Relaxed structures from a DFT study of a Ge dangling bond (backed by three Ge) near the interface of HfO2 on Ge(001)

They can include metastable forms and reference structures, such as a clean host or a free molecule. Learned potentials proposed many of the starting structures, and made any amorphous part.

A reaction's end (FGe88H4Hf37O86, net moment 1 μB), relaxed in r2SCAN:
216
Lattice="11.3521 0 0 0 11.3521 0 -0.0988 -0.4446 27.7928" pbc="T T T"
Ge 11.056 8.842 0.413
Ge 0.387 2.489 0.479
Ge 8.171 5.531 0.516
Ge 5.87 7.976 0.489
Ge 8.723 0.04 0.627
Ge 2.673 0.055 0.598
Ge 5.145 3.232 0.562
Ge 3.321 5.034 0.681
Ge 9.832 7.052 1.651
Ge 7.082 9.827 1.683
Ge 4.25 1.388 1.887
Ge 10.088 1.425 2.037
Ge 1.479 4.108 1.964
Ge 6.94 4.087 2.015
Ge 4.222 6.927 1.954
Ge 1.288 9.925 1.955
Ge 11.295 5.632 3.149
Ge 8.486 8.44 3.217
Ge 5.675 11.235 3.185
Ge 8.512 2.769 3.347
Ge 2.77 8.438 3.256
Ge 2.809 2.675 3.43
Ge 5.648 5.604 3.451
Ge -0.005 11.281 3.494
Ge 7.088 1.269 4.683
Ge 9.922 4.249 4.709
Ge 1.365 6.988 4.661
Ge 9.867 9.811 4.75
Ge 4.238 9.86 4.672
Ge 4.224 4.138 4.794
Ge 7.102 7.065 4.752
Ge 1.419 1.327 4.888
Ge 5.687 2.707 6.132
Ge 2.784 5.589 6.125
Ge 11.323 8.394 6.121
Ge 5.646 8.459 6.143
Ge 11.318 2.803 6.18
Ge 8.51 5.642 6.163
Ge 2.864 11.237 6.204
Ge 8.472 11.246 6.154
Ge 7.086 4.164 7.54
Ge 4.204 7.014 7.538
Ge 4.289 1.325 7.604
Ge 9.887 1.339 7.563
Ge 1.408 4.204 7.597
Ge 9.932 7.023 7.61
Ge 1.394 9.801 7.554
Ge 7.073 9.856 7.592
Ge -0.026 -0.109 8.948
Ge 5.63 5.579 8.938
Ge 5.687 -0.093 9.029
Ge 2.849 2.768 8.985
Ge 8.503 2.782 8.991
Ge -0.006 5.603 9.021
Ge 2.787 8.396 8.995
Ge 8.52 8.468 9.014
Ge 1.401 1.314 10.329
Ge 7.061 7.006 10.329
Ge 7.111 1.353 10.417
Ge 4.237 4.204 10.443
Ge 9.961 4.162 10.426
Ge 4.221 9.821 10.375
Ge 1.363 7.026 10.477
Ge 9.948 9.878 10.483
Ge 2.8 -0.089 11.746
Ge 8.527 5.661 11.742
Ge 0.032 2.677 11.813
Ge 5.682 2.755 11.822
Ge 5.622 8.374 11.758
Ge 8.576 0.022 11.881
Ge 2.74 5.568 11.878
Ge -0.001 8.46 11.971
Ge 7.285 4.085 13.133
Ge 7.046 9.903 13.066
Ge 4.16 1.357 13.165
Ge 4.189 6.972 13.243
Ge 1.324 4.136 13.306
Ge 9.893 6.991 13.345
Ge 1.486 9.922 13.335
Ge 10.047 1.341 13.417
Ge 5.896 5.631 14.299
Ge 5.506 -0.183 14.438
Ge 10.815 5.092 14.543
Ge 8.188 8.355 14.535
Ge 9.123 3.286 14.607
Ge 3.184 8.734 14.639
Ge 2.627 2.541 14.68
O 6.76 7.216 14.699
Ge 0.274 0.08 14.895
O 4.38 10.001 15.246
O 1.488 1.336 15.525
H 6.316 0.481 15.566
O 5.848 5.187 16.015
H 11.263 5.352 15.969
O 3.533 2.848 16.125
O 2.573 8.46 16.237
O 7.994 8.804 16.246
O 8.713 3.004 16.315
O 10.895 10.784 16.325
O 2.998 5.639 16.367
O 8.457 5.93 16.668
Hf 6.567 7.106 16.851
O -0.008 7.915 17.035
O 4.95 8.063 17.197
O 4.32 0.538 17.347
Hf 1.824 6.905 17.44
O 8.067 0.496 17.483
O 5.769 3.022 17.509
Hf 7.484 4.173 17.46
Hf 3.974 4.402 17.553
Hf 4.013 9.806 17.582
O 2.077 10.648 17.551
Hf 2.418 1.315 17.712
O 0.248 5.648 17.925
Hf 6.2 1.102 17.976
Hf 0.242 9.715 18.036
O 2.19 3.335 18.114
Hf 8.157 9.816 18.142
Hf 9.815 6.722 18.2
O 6.1 10.276 18.2
O 5.818 5.618 18.361
Hf 9.726 1.55 18.495
O 7.596 7.703 18.518
O 0.494 1.205 18.567
O 9.858 10.89 18.803
O 2.793 5.678 18.903
O 1.871 8.338 18.903
O 9.85 8.616 18.881
O 8.024 2.703 18.969
O 10.45 3.472 18.961
O 8.306 5.248 18.961
Hf 0.89 4.276 19.296
O 3.961 9.89 19.602
O 2.879 1.127 19.753
O 5.752 0.967 19.88
O 4.237 3.757 19.875
Hf 6.766 6.436 19.927
O 0.559 10.214 20.071
O 7.761 10.175 20.12
O 10.228 6.114 20.178
Hf 9.054 4.02 20.456
O 5.96 8.162 20.514
O 10.079 1.359 20.583
Hf 5.763 10.239 20.601
Hf 0.994 0.86 20.655
O 1.254 2.876 20.827
Hf 2.421 9.106 20.764
Hf 4.42 2.085 20.902
Hf 3.395 5.431 20.86
Hf 9.616 10.364 20.913
O 1.24 5.445 21.021
O 7.847 5.441 21.327
O 3.347 7.363 21.331
O 5.362 5.778 21.471
O 10.447 3.89 21.907
Hf 10.971 6.749 21.936
O 9.542 8.564 21.895
O 8.049 3.009 22.03
O 2.028 10.851 21.991
O 0.9 8.321 22.135
O 4.184 9.556 22.074
O 5.448 0.323 22.246
O 8.375 0.144 22.302
O 10.901 -0.138 22.353
Hf 5.163 7.765 22.404
O 3.221 1.744 22.492
O 5.335 3.156 22.507
Hf 1.012 3.885 22.628
O 3.038 4.397 22.552
Hf 9.676 1.84 22.716
O 6.744 9.246 22.717
Hf 6.778 4.497 22.75
Hf 3.676 -0.111 23.322
O 9.523 6.432 23.348
O 0.351 2.047 23.398
O 6.761 6.713 23.371
Hf 0.608 9.884 23.445
O 0.611 5.705 23.523
Hf 8.379 8.202 23.637
Hf 6.897 -0.139 23.699
Hf 3.866 3.212 23.995
O 4.582 7.488 24.323
O 2.453 9.872 24.293
O 9.53 3.387 24.417
O 10.341 9.054 24.425
O 9.23 0.942 24.562
O 6.702 1.657 24.721
O 1.866 3.686 24.675
O 7.363 4.559 24.708
O 5.031 10.508 24.731
O 4.855 4.734 24.836
O 3.119 1.401 24.936
O 7.979 9.88 24.878
O 0.287 -0.135 25.124
Hf 9.347 5.375 25.057
Hf 1.141 1.719 25.248
Hf 6.07 6.31 25.293
Hf 1.405 5.693 25.448
O 8.12 7.007 25.46
Hf 8.248 2.425 25.63
O 2.117 7.503 25.648
Hf 3.6 8.809 25.572
Hf 9.722 10.624 25.579
H 5.395 -0.363 26.089
O 10.962 5.719 26.171
O 11.182 2.483 26.639
O 5.194 7.803 26.65
O 8.604 4.12 26.933
O 2.54 4.985 26.948
H 0.276 8.045 26.888
F 5.712 -0.13 27.013
O 8.576 0.626 26.964
O 3.205 9.87 27.218
O 1.546 0.888 27.582
O 6.693 6.073 27.602
O 9.838 9.775 27.573

A reaction's end (FGe88H4Hf37O86, net moment 1 μB), relaxed in r2SCAN:
216
Lattice="11.3521 0 0 0 11.3521 0 -0.0988 -0.4446 27.7928" pbc="T T T"
Ge 11.055 8.902 0.377
Ge 0.487 2.533 0.464
Ge 8.213 5.586 0.496
Ge 5.897 7.993 0.483
Ge 2.742 0.079 0.567
Ge 8.742 0.106 0.641
Ge 3.405 5.092 0.654
Ge 5.284 3.356 0.806
Ge 9.875 7.103 1.636
Ge 7.132 9.847 1.694
Ge 4.311 1.389 1.898
Ge 1.577 4.15 1.943
Ge 1.339 9.948 1.913
Ge 10.154 1.493 2.013
Ge 4.277 6.963 1.98
Ge 7.094 4.223 2.149
Ge -0.004 5.655 3.115
Ge 8.537 8.464 3.223
Ge 5.732 11.243 3.204
Ge 2.801 8.467 3.257
Ge 2.89 2.724 3.426
Ge 8.609 2.798 3.401
Ge 0.053 -0.03 3.456
Ge 5.702 5.678 3.518
Ge 7.144 1.296 4.696
Ge 10.018 4.293 4.734
Ge 1.399 7.01 4.657
Ge 4.28 9.883 4.68
Ge 9.925 9.85 4.737
Ge 4.282 4.174 4.824
Ge 7.162 7.127 4.798
Ge 1.481 1.356 4.869
Ge 5.733 2.722 6.148
Ge 2.812 5.611 6.134
Ge 0.001 8.409 6.118
Ge 2.897 -0.099 6.201
Ge 8.52 -0.089 6.161
Ge 0.027 2.813 6.186
Ge 8.555 5.657 6.171
Ge 5.678 8.489 6.168
Ge 4.319 1.339 7.609
Ge 9.937 1.355 7.57
Ge 1.448 4.217 7.615
Ge 7.131 4.181 7.552
Ge 4.239 7.028 7.551
Ge 9.961 7.043 7.621
Ge 1.424 9.815 7.554
Ge 7.112 9.878 7.609
Ge 5.647 5.57 8.945
Ge -0.012 -0.121 8.954
Ge 5.712 -0.081 9.038
Ge 2.875 2.769 8.998
Ge 8.534 2.783 8.996
Ge 0.012 5.607 9.028
Ge 2.804 8.399 8.995
Ge 8.535 8.465 9.031
Ge 1.412 1.313 10.332
Ge 7.076 6.994 10.345
Ge 7.134 1.361 10.429
Ge 9.976 4.167 10.441
Ge 4.24 9.823 10.373
Ge 4.263 4.199 10.464
Ge 1.379 7.03 10.481
Ge 9.966 9.875 10.5
Ge 2.806 -0.1 11.74
Ge 0.033 2.667 11.819
Ge 5.7 2.743 11.846
Ge 8.529 5.639 11.772
Ge 5.622 8.36 11.759
Ge 8.574 0.006 11.888
Ge 2.737 5.553 11.872
Ge -0.003 8.437 11.978
Ge 7.045 9.885 13.074
Ge 4.167 1.335 13.169
Ge 7.296 4.06 13.187
Ge 4.179 6.957 13.236
Ge 1.325 4.128 13.31
Ge 1.487 9.908 13.322
Ge 10.037 1.333 13.422
Ge 9.901 6.973 13.371
Ge 5.872 5.611 14.307
Ge 5.488 -0.222 14.445
Ge 8.175 8.328 14.541
Ge 10.821 5.069 14.559
Ge 3.165 8.709 14.633
Ge 2.621 2.519 14.662
Ge 9.14 3.257 14.675
O 6.738 7.197 14.72
Ge 0.26 0.057 14.869
O 4.375 9.954 15.267
O 1.476 1.312 15.519
H 6.296 0.447 15.577
O 5.795 5.185 16.034
H 11.276 5.346 15.978
O 3.507 2.825 16.13
O 2.542 8.45 16.238
O 7.969 8.782 16.258
O 10.875 10.758 16.299
O 8.773 2.971 16.412
O 2.95 5.624 16.358
O 8.422 5.905 16.693
Hf 6.536 7.091 16.859
O -0.057 7.912 17.048
O 4.904 8.018 17.245
O 4.27 0.5 17.315
Hf 1.789 6.895 17.432
O 8.014 0.493 17.474
O 5.765 3.001 17.494
Hf 7.479 4.16 17.49
Hf 3.953 4.396 17.531
Hf 3.959 9.768 17.581
O 2.034 10.637 17.556
Hf 2.379 1.313 17.652
Hf 6.138 1.068 17.923
O 0.21 5.659 17.956
Hf 0.202 9.716 18.011
O 2.156 3.328 18.094
Hf 8.124 9.813 18.126
Hf 9.78 6.732 18.23
O 6.062 10.245 18.202
O 5.81 5.592 18.38
O 0.458 1.211 18.533
Hf 9.681 1.576 18.464
O 7.583 7.689 18.526
O 9.826 10.905 18.759
O 2.766 5.678 18.889
O 1.85 8.333 18.897
O 9.826 8.63 18.925
O 8.013 2.715 19.018
O 10.431 3.479 18.985
O 8.295 5.246 18.991
Hf 0.875 4.269 19.285
O 3.925 9.886 19.611
O 2.84 1.125 19.709
O 5.723 0.957 19.84
O 4.205 3.762 19.816
Hf 6.753 6.424 19.934
O 7.747 10.146 20.104
O 0.502 10.202 20.068
O 10.196 6.123 20.214
Hf 9.039 4.017 20.485
O 5.93 8.151 20.512
Hf 0.949 0.866 20.591
O 10.089 1.355 20.57
Hf 5.751 10.225 20.572
Hf 4.383 2.082 20.82
O 1.231 2.867 20.82
Hf 3.377 5.43 20.838
Hf 2.381 9.089 20.752
Hf 9.626 10.333 20.864
O 1.223 5.436 21.022
O 3.317 7.356 21.328
O 7.811 5.426 21.355
O 5.335 5.778 21.477
O 10.436 3.88 21.948
O 9.523 8.551 21.91
Hf 10.966 6.729 21.959
O 1.986 10.851 21.97
O 8.04 3.006 22.07
O 4.143 9.536 22.09
O 8.369 0.154 22.196
O 5.42 0.291 22.214
O 0.876 8.322 22.159
O 10.857 -0.154 22.367
O 3.196 1.735 22.437
O 5.328 3.127 22.392
Hf 5.141 7.762 22.397
O 3.043 4.353 22.502
Hf 1.024 3.858 22.623
Hf 9.665 1.85 22.734
O 6.713 9.261 22.708
Hf 6.716 4.492 22.762
Hf 3.615 -0.11 23.222
O 0.33 2.051 23.429
O 9.539 6.409 23.382
O 6.751 6.725 23.379
O 0.648 5.679 23.54
Hf 0.558 9.886 23.46
Hf 6.981 -0.106 23.595
Hf 8.374 8.178 23.638
Hf 3.916 3.16 23.925
O 4.558 7.516 24.325
O 2.421 9.89 24.316
O 8.954 0.916 24.506
O 9.471 3.316 24.482
O 10.303 9.068 24.452
O 6.493 1.666 24.579
O 4.925 4.75 24.612
O 1.932 3.647 24.652
O 7.351 4.515 24.732
O 5.018 10.508 24.75
O 3.173 1.343 24.885
O 7.926 9.855 24.854
O 0.19 -0.083 25.117
Hf 9.362 5.306 25.088
Hf 1.185 1.706 25.252
Hf 6.079 6.312 25.292
H 4.933 -0.221 25.487
Hf 1.432 5.634 25.451
O 8.113 6.961 25.463
Hf 7.977 2.473 25.601
Hf 3.532 8.751 25.584
Hf 9.635 10.662 25.566
O 2.063 7.484 25.716
O 11.003 5.652 26.179
O -0.02 2.578 26.63
O 5.172 7.785 26.646
H 0.232 8.096 26.836
O 8.442 0.637 26.942
O 8.625 4.153 26.926
O 2.747 4.97 26.851
F 6.097 2.634 27.012
O 3.42 9.994 27.17
O 1.613 0.894 27.532
O 9.836 9.851 27.547
O 6.683 6.065 27.59

A reaction's end (FGe88H4Hf37O86, net moment 1 μB), relaxed in HSE06:
216
Lattice="11.3521 0 0 0 11.3521 0 -0.0988 -0.4446 27.7928" pbc="T T T"
Ge 11.074 8.801 0.449
Ge 0.371 2.466 0.493
Ge 8.162 5.524 0.513
Ge 5.869 7.966 0.49
Ge 2.661 0.049 0.602
Ge 5.114 3.24 0.592
Ge 8.761 11.325 0.646
Ge 3.29 5.036 0.694
Ge 9.825 7.025 1.671
Ge 7.082 9.806 1.697
Ge 4.236 1.374 1.898
Ge 1.462 4.09 1.976
Ge 6.936 4.082 2.019
Ge 4.223 6.918 1.96
Ge 1.293 9.915 1.976
Ge 10.089 1.397 2.057
Ge 11.287 5.615 3.163
Ge 8.482 8.421 3.231
Ge 5.675 11.227 3.188
Ge 8.506 2.754 3.347
Ge 2.775 8.428 3.267
Ge 2.801 2.661 3.438
Ge 5.646 5.594 3.456
Ge 0.001 11.267 3.518
Ge 7.084 1.261 4.686
Ge 9.915 4.234 4.715
Ge 1.363 6.977 4.663
Ge 4.24 9.851 4.678
Ge 4.219 4.128 4.794
Ge 7.096 7.054 4.763
Ge 9.863 9.796 4.758
Ge 1.418 1.318 4.906
Ge 5.683 2.699 6.132
Ge 2.782 5.582 6.125
Ge 11.323 8.382 6.125
Ge 5.645 8.453 6.15
Ge 11.312 2.796 6.187
Ge 8.507 5.63 6.169
Ge 2.869 11.228 6.212
Ge 8.47 11.241 6.155
Ge 7.082 4.156 7.541
Ge 4.199 7.009 7.538
Ge 4.289 1.32 7.608
Ge 9.883 1.333 7.566
Ge 1.405 4.199 7.597
Ge 9.931 7.014 7.612
Ge 1.393 9.792 7.555
Ge 7.071 9.853 7.592
Ge -0.028 -0.115 8.944
Ge 5.627 5.575 8.933
Ge 5.687 -0.098 9.031
Ge 2.846 2.764 8.983
Ge 8.501 2.778 8.992
Ge -0.003 5.598 9.022
Ge 2.787 8.391 8.998
Ge 8.52 8.467 9.008
Ge 1.399 1.309 10.325
Ge 7.058 7.008 10.316
Ge 7.11 1.35 10.416
Ge 4.23 4.204 10.437
Ge 9.962 4.158 10.423
Ge 4.22 9.819 10.376
Ge 1.363 7.022 10.48
Ge 9.947 9.874 10.479
Ge 2.798 -0.091 11.745
Ge 8.531 5.671 11.722
Ge 0.03 2.671 11.808
Ge 5.673 2.754 11.807
Ge 5.624 8.371 11.753
Ge 8.579 0.022 11.876
Ge 2.743 5.567 11.882
Ge 0 8.461 11.965
Ge 7.279 4.094 13.092
Ge 7.048 9.903 13.056
Ge 4.157 1.364 13.159
Ge 4.196 6.974 13.243
Ge 1.323 4.129 13.3
Ge 9.89 6.998 13.334
Ge 1.481 9.92 13.332
Ge 10.045 1.339 13.413
Ge 5.916 5.641 14.288
Ge 5.503 -0.183 14.422
Ge 10.801 5.086 14.52
Ge 8.194 8.364 14.531
Ge 9.096 3.292 14.566
Ge 3.183 8.734 14.637
Ge 2.618 2.535 14.681
O 6.778 7.22 14.684
Ge 0.274 0.078 14.896
O 4.364 10.015 15.217
H 6.319 0.474 15.549
O 1.483 1.332 15.512
H 11.247 5.34 15.948
O 5.88 5.193 15.996
O 3.51 2.848 16.128
O 2.587 8.455 16.235
O 8.002 8.815 16.236
O 8.644 3.03 16.254
O 10.909 10.765 16.319
O 3.008 5.638 16.375
O 8.468 5.948 16.666
Hf 6.581 7.116 16.837
O 0.011 7.9 17.022
O 4.98 8.101 17.154
O 4.328 0.549 17.346
Hf 7.47 4.186 17.447
Hf 1.823 6.902 17.435
O 8.078 0.501 17.504
O 5.759 3.034 17.514
O 2.085 10.651 17.546
Hf 3.962 4.395 17.561
Hf 4.026 9.824 17.559
Hf 2.418 1.312 17.722
O 0.25 5.635 17.913
Hf 6.209 1.116 17.983
Hf 0.248 9.703 18.036
O 2.195 3.331 18.125
Hf 9.823 6.711 18.178
Hf 8.165 9.818 18.152
O 6.104 10.298 18.218
O 5.818 5.636 18.341
Hf 9.728 1.544 18.532
O 7.584 7.719 18.512
O 0.493 1.211 18.575
O 9.848 8.611 18.824
O 9.863 10.884 18.832
O 8.3 5.261 18.949
O 2.784 5.672 18.907
O 1.853 8.329 18.9
O 8.024 2.718 18.953
O 10.444 3.47 18.966
Hf 0.888 4.274 19.295
O 3.958 9.877 19.576
O 2.88 1.131 19.759
O 5.741 0.985 19.879
O 4.236 3.77 19.892
Hf 6.761 6.451 19.913
O 0.585 10.222 20.06
O 7.76 10.198 20.131
O 10.231 6.113 20.171
Hf 9.051 4.045 20.448
O 5.969 8.177 20.518
O 10.071 1.357 20.599
Hf 5.751 10.252 20.574
Hf 0.997 0.859 20.662
Hf 2.422 9.112 20.746
O 1.246 2.879 20.828
Hf 4.418 2.097 20.917
Hf 3.388 5.441 20.862
Hf 9.6 10.401 20.946
O 1.235 5.442 21.018
O 7.839 5.462 21.31
O 3.349 7.373 21.33
O 5.358 5.793 21.46
O 10.439 3.898 21.908
Hf 10.966 6.758 21.932
O 9.547 8.584 21.895
O 8.047 3.038 22.015
O 4.195 9.577 22.045
O 2.034 10.85 21.989
O 0.903 8.322 22.114
O 5.444 0.337 22.241
O 10.924 -0.134 22.349
O 8.39 0.176 22.349
Hf 5.161 7.783 22.394
O 3.218 1.749 22.496
O 5.328 3.164 22.536
Hf 1.001 3.898 22.621
O 3.027 4.405 22.552
Hf 9.665 1.867 22.737
Hf 6.774 4.517 22.736
O 6.748 9.258 22.729
Hf 3.676 -0.106 23.315
O 9.519 6.445 23.344
O 0.349 2.062 23.392
O 6.75 6.742 23.35
Hf 0.628 9.877 23.429
O 0.611 5.72 23.515
Hf 8.381 8.212 23.634
Hf 6.869 -0.158 23.706
Hf 3.841 3.237 24.001
O 4.587 7.514 24.32
O 2.482 9.841 24.264
O 9.5 3.399 24.418
O 10.37 9.043 24.417
O 9.401 0.95 24.613
O 1.84 3.697 24.677
O 7.334 4.637 24.675
O 5.039 10.554 24.728
O 6.843 1.622 24.757
O 3.093 1.419 24.93
O 4.822 4.749 24.856
O 8.021 9.907 24.863
Hf 9.307 5.386 25.049
O 0.353 -0.176 25.128
Hf 1.115 1.714 25.237
Hf 6.064 6.323 25.273
O 8.107 7.04 25.447
Hf 1.38 5.689 25.453
Hf 3.584 8.793 25.584
Hf 9.775 10.59 25.586
Hf 8.371 2.344 25.701
O 2.116 7.491 25.667
H 5.382 -0.307 26.11
O 10.934 5.716 26.154
O 11.132 2.428 26.655
O 5.186 7.801 26.661
O 8.585 4.12 26.924
H 0.319 7.988 26.941
F 5.68 -0.069 27.024
O 8.618 0.56 26.989
O 2.486 4.974 26.972
O 3.188 9.876 27.215
O 1.534 0.884 27.609
O 6.708 6.085 27.61
O 9.868 9.723 27.59

A reaction's end (FGe88H4Hf37O86, net moment 1 μB), relaxed in HSE06:
216
Lattice="11.3521 0 0 0 11.3521 0 -0.0988 -0.4446 27.7928" pbc="T T T"
Ge 11.058 8.897 0.392
Ge 0.497 2.522 0.476
Ge 8.21 5.59 0.5
Ge 5.899 7.994 0.486
Ge 2.741 0.072 0.575
Ge 8.755 0.086 0.643
Ge 3.398 5.092 0.664
Ge 5.272 3.357 0.822
Ge 9.873 7.098 1.646
Ge 7.136 9.842 1.701
Ge 4.304 1.385 1.909
Ge 1.339 9.946 1.928
Ge 10.159 1.484 2.018
Ge 1.577 4.142 1.957
Ge 4.28 6.961 1.985
Ge 7.093 4.223 2.154
Ge -0.006 5.651 3.118
Ge 8.535 8.46 3.232
Ge 5.735 11.243 3.206
Ge 2.802 8.463 3.261
Ge 2.889 2.717 3.438
Ge 8.611 2.794 3.4
Ge 0.055 -0.032 3.469
Ge 5.701 5.676 3.521
Ge 7.146 1.295 4.696
Ge 10.017 4.29 4.735
Ge 1.399 7.005 4.658
Ge 9.925 9.846 4.742
Ge 4.281 9.88 4.681
Ge 4.284 4.171 4.827
Ge 7.16 7.125 4.804
Ge 1.48 1.353 4.88
Ge 5.735 2.719 6.148
Ge 2.811 5.609 6.133
Ge 0.002 8.404 6.12
Ge 8.519 -0.09 6.161
Ge 0.023 2.813 6.19
Ge 8.555 5.653 6.173
Ge 5.676 8.489 6.17
Ge 2.9 11.248 6.205
Ge 4.235 7.026 7.55
Ge 4.321 1.337 7.611
Ge 9.935 1.353 7.571
Ge 1.449 4.215 7.614
Ge 7.13 4.178 7.552
Ge 9.962 7.041 7.622
Ge 1.424 9.811 7.554
Ge 7.112 9.878 7.607
Ge 5.644 5.568 8.94
Ge -0.014 -0.124 8.951
Ge 5.713 -0.083 9.038
Ge 2.873 2.767 8.996
Ge 8.534 2.782 8.996
Ge 0.015 5.606 9.027
Ge 2.805 8.397 8.997
Ge 8.535 8.467 9.027
Ge 1.412 1.309 10.328
Ge 7.072 6.997 10.335
Ge 7.135 1.359 10.427
Ge 9.979 4.166 10.436
Ge 4.241 9.822 10.373
Ge 4.258 4.2 10.46
Ge 1.38 7.027 10.483
Ge 9.965 9.874 10.498
Ge 2.806 -0.101 11.738
Ge 0.032 2.663 11.813
Ge 5.694 2.742 11.835
Ge 8.534 5.648 11.752
Ge 5.623 8.358 11.756
Ge 8.576 0.007 11.886
Ge 2.74 5.551 11.877
Ge -0.002 8.438 11.973
Ge 7.044 9.886 13.068
Ge 4.165 1.339 13.165
Ge 7.293 4.07 13.15
Ge 4.184 6.959 13.24
Ge 1.322 4.121 13.306
Ge 1.486 9.905 13.318
Ge 10.037 1.334 13.418
Ge 9.897 6.978 13.358
Ge 5.891 5.619 14.3
Ge 5.482 -0.226 14.437
Ge 10.809 5.065 14.542
Ge 8.18 8.335 14.537
Ge 9.116 3.265 14.64
Ge 3.162 8.707 14.638
Ge 2.614 2.513 14.663
O 6.755 7.198 14.709
Ge 0.262 0.053 14.864
O 4.361 9.962 15.248
O 1.475 1.304 15.506
H 6.299 0.435 15.568
O 5.827 5.185 16.019
H 11.261 5.335 15.964
O 3.484 2.822 16.134
O 2.549 8.441 16.242
O 7.979 8.787 16.25
O 10.895 10.731 16.284
O 8.711 2.994 16.356
O 2.956 5.623 16.373
O 8.43 5.919 16.7
Hf 6.548 7.096 16.848
O -0.05 7.897 17.05
O 4.929 8.047 17.214
O 4.274 0.505 17.316
Hf 1.785 6.889 17.437
O 8.018 0.498 17.492
O 5.753 3.008 17.502
Hf 7.465 4.169 17.482
Hf 3.939 4.385 17.544
Hf 3.97 9.778 17.572
O 2.04 10.635 17.56
Hf 2.374 1.308 17.654
Hf 6.14 1.075 17.93
O 0.207 5.647 17.955
Hf 0.206 9.704 18.012
O 2.156 3.322 18.104
Hf 8.127 9.811 18.131
Hf 9.782 6.723 18.224
O 6.065 10.261 18.214
O 5.808 5.605 18.366
O 0.455 1.212 18.535
Hf 9.678 1.568 18.496
O 7.575 7.697 18.523
O 9.831 10.895 18.759
O 2.752 5.669 18.898
O 1.835 8.325 18.903
O 9.823 8.624 18.904
O 8.012 2.728 19.007
O 10.423 3.474 18.989
O 8.286 5.254 18.987
Hf 0.869 4.263 19.289
O 3.926 9.871 19.601
O 2.837 1.124 19.709
O 5.713 0.963 19.842
O 4.198 3.77 19.822
Hf 6.746 6.43 19.925
O 0.504 10.202 20.066
O 7.751 10.156 20.106
O 10.193 6.112 20.219
Hf 9.032 4.033 20.483
O 5.938 8.156 20.522
Hf 0.951 0.859 20.59
O 10.081 1.34 20.568
Hf 5.748 10.228 20.561
Hf 2.383 9.087 20.749
Hf 4.376 2.089 20.822
O 1.222 2.86 20.824
Hf 3.369 5.433 20.843
Hf 9.626 10.343 20.871
O 1.217 5.427 21.026
O 7.795 5.43 21.346
O 3.317 7.358 21.338
O 5.329 5.787 21.47
O 10.429 3.866 21.946
O 9.532 8.558 21.914
Hf 10.964 6.736 21.961
O 1.992 10.846 21.968
O 8.04 3.02 22.067
O 4.15 9.541 22.077
O 8.38 0.158 22.21
O 5.427 0.284 22.216
O 0.877 8.327 22.157
O 10.871 -0.142 22.358
O 3.205 1.729 22.439
O 5.324 3.13 22.391
Hf 5.144 7.766 22.396
O 3.034 4.344 22.495
Hf 1.015 3.862 22.622
Hf 9.662 1.861 22.739
O 6.721 9.258 22.722
Hf 6.708 4.501 22.76
Hf 3.621 -0.116 23.22
O 0.322 2.064 23.441
O 9.539 6.417 23.384
O 6.747 6.723 23.375
O 0.644 5.681 23.538
Hf 0.563 9.893 23.455
Hf 6.984 -0.108 23.598
Hf 8.378 8.184 23.64
Hf 3.909 3.165 23.918
O 4.573 7.531 24.331
O 2.426 9.886 24.313
O 10.308 9.08 24.448
O 8.965 0.924 24.517
O 9.461 3.322 24.487
O 6.508 1.659 24.588
O 1.93 3.654 24.649
O 4.927 4.756 24.594
O 7.347 4.521 24.731
O 5.015 10.519 24.756
O 3.167 1.353 24.878
O 7.936 9.863 24.853
O 0.196 -0.08 25.113
Hf 9.351 5.311 25.088
Hf 1.183 1.711 25.253
Hf 6.079 6.316 25.287
H 4.929 -0.207 25.485
Hf 1.427 5.633 25.456
O 8.104 6.967 25.453
Hf 7.98 2.474 25.604
Hf 3.534 8.751 25.591
Hf 9.641 10.666 25.569
O 2.076 7.475 25.716
O 10.994 5.657 26.168
O -0.007 2.568 26.647
O 5.17 7.781 26.655
O 8.614 4.163 26.927
O 2.723 4.965 26.868
H 0.256 8.076 26.863
O 8.45 0.617 26.952
F 6.074 2.612 27.035
O 3.412 9.988 27.177
O 1.612 0.883 27.553
O 6.696 6.082 27.602
O 9.846 9.837 27.551
